{"formula": "wurtzite AlN", "sg": "P63mc", "case": "Mg on Al's site next to Si on Al's site, charge +1, spin 1/2, about C1 symmetry, nucleus: Al with 4 N at 1.89 to 1.90 Å, 2.87 Å from the atom with the most spin", "xc": "PBEsol on HSE06 geometries", "remark": "rough, as it's sensitive to the k-mesh; the isotropic part lacks core polarization", "isotropic ²⁷Al HFCC [MHz]": 4.09, "²⁷Al dipolar hyperfine coupling b (A∥ = a_iso + 2b) [MHz]": 0.32}